## hydroxylated (0001) slab of wurtzite ZnO (bridging OH: 5.6 nm⁻²), surface O atom (bonded to H and Zn, and to Sn of the adsorbate; donating an H bond to O; 0.5 Å above the adsorbate-free surface's top heavy atom) beside the adsorbed product of the step O-H* + Sn(NMe2)4 → O-Sn(NMe2)3* + HNMe2, coverage = 0.92/nm2
r2SCAN on r2SCAN+rVV10 geometries results
remark: the slab has an unscreened polarization field; the product may have lower forms
ground-state QTAIM charge of O: -1.33 e
Q_Bader of O (final state, incl. core-hole charge): -0.85 e

## monoclinic ZrO2 in P21/c, Te on O's site, charge 0, on the O site with 3 Zr at 2.05 to 2.16 Å
r2SCAN results
Bader atomic charge at a single O site (distance to defect centre: 4.4 Å): -1.33 e
Bader atomic charge at a single O site (distance to defect centre: 4.5 Å): -1.34 e

## quartz (silicon dioxide) in P3221, #154, V_{Si}–As_{Si}, charge state -3
r2SCAN results
Bader atomic charge at a single O site (distance to defect centre: 1.1 Å): -1.61 e
Bader atomic charge at a single Si site (distance to defect centre: 1.7 Å): 3.23 e
Bader atomic charge at a single Si site (distance to defect centre: 1.8 Å): 3.21 e
Bader atomic charge at a single O site (distance to defect centre: 1.9 Å): -1.60 e
Bader atomic charge at a single O site (distance to defect centre: 2.4 Å): -1.60 e
Bader atomic charge at a single O site (distance to defect centre: 2.8 Å): -1.01 e

## corundum (aluminium oxide), Ni_{i} center, charge state 0
r2SCAN results
mean QTAIM charge q(O) of 2 atoms 2.7 Å from the centre of the defect: -1.69 e
Bader atomic charge at a single O site (distance to defect centre: 2.8 Å): -1.69 e
Bader atomic charge at a single Al site (distance to defect centre: 3.1 Å): 2.52 e
Bader atomic charge at a single Al site (distance to defect centre: 3.2 Å): 2.52 e
Bader atomic charge at a single O site (distance to defect centre: 3.4 Å): -1.69 e
Bader atomic charge at a single O site (distance to defect centre: 3.8 Å): -1.68 e

## indium gallium zinc oxide in P2/m, #10, V_{Zn}–Sn_{In}, Ga and Zn arranged in rows, -1 charge state, 6-fold oxygen-coordinated In site, bond lengths 2.17 to 2.23 Å
r2SCAN results
Bader atomic charge at a single O site (distance to defect centre: 3.1 Å): -1.31 e
Bader atomic charge at a single O site (distance to defect centre: 3.2 Å): -1.27 e
Bader atomic charge at a single O site (distance to defect centre: 3.3 Å): -1.27 e
Bader atomic charge at a single O site (distance to defect centre: 3.7 Å): -1.29 e
Bader atomic charge at a single Ga site (distance to defect centre: 4.0 Å): 1.93 e
Bader atomic charge at a single O site (distance to defect centre: 4.1 Å): -1.29 e

## monoclinic HfO2 in P21/c, Al on Hf's site next to interstitial H, charge 0, atom: O with 1 H at 0.98 Å, 1 Al at 2.18 Å and 2 Hf at 2.26 to 2.28 Å, 1.0 Å from the defect
r2SCAN results
O Bader charge q (ground state): -1.40 e
shift in the QTAIM atomic charge of O from its value in the defect-free crystal: -0.11 e